Computed values

With PBE+D3(BJ), we obtain for SnMoS₄ (space group P2₁/m, #11) an average nearest-neighbor distance around S (CN = 3) of 2.499 Å.
Calculations on ordered Bi₂S₂.₅Te₀.₅ (space group C2/m, #12) with PBE+D3(BJ) yield an average nearest-neighbor distance around S (CN = 3) of 2.797 Å.
Calculations on ordered InSe₀.₇₅S₀.₂₅ (space group Pm, #6) with DFT (PBEsol) yield an average nearest-neighbor distance around S (CN = 3) of 2.573 Å and an average nearest-neighbor distance around Se (CN = 3) of 2.683 Å.
With r2SCAN+D3(BJ), we obtain for W₃MoSeS₅Te₂ (space group Pm, #6) an average nearest-neighbor distance around S (CN = 3) of 2.411 Å and an average nearest-neighbor distance around Se (CN = 3) of 2.530 Å.
With DFT (PBE), we obtain for Pt₃ZnS₅O (space group Amm2, #38) an average nearest-neighbor distance around S (CN = 3) of 2.408 Å.
With PBE+D3(BJ), we obtain for NbSnSe₃S (space group Pm, #6) an average nearest-neighbor distance around S (CN = 3) of 2.554 Å and an average nearest-neighbor distance around Se (CN = 3) of 2.687 Å.
Calculations on WMoS₃O (space group Amm2, #38) with DFT (r2SCAN) yield an average nearest-neighbor distance around S (CN = 3) of 2.366 Å.
With DFT (r2SCAN), we obtain for BiSbSTe2 (space group Cm) an average nearest-neighbor distance around S (CN = 3) of 2.848 Å.